Simulation summary

## hydroxylated monoclinic HfO2(-111) with 2.3×10¹⁴ cm⁻² terminal and 2.3×10¹⁴ cm⁻² bridging OH groups, reaction O-H* + O-Hf(NEt2)3* → (O)2Hf(NEt2)2* + HNEt2 (later ligand exchange; following O-H* + Hf(NEt2)4 → O-Hf(NEt2)3* + HNEt2; the grafted Hf is bonded to two O of the surface), in-plane supercell area 1.31 nm²
HSE06-D3(BJ)//r²SCAN+rVV10 results
remark: r2SCAN+rVV10 missed its lab check on barriers; a higher saddle may lie on the way
activation energy barrier (E_a): 0.77 eV
reverse reaction barrier relative to the adsorbed product state: 0.46 eV
overall activation energy, largest rise from any state to a later one, with desorption included: 1.25 eV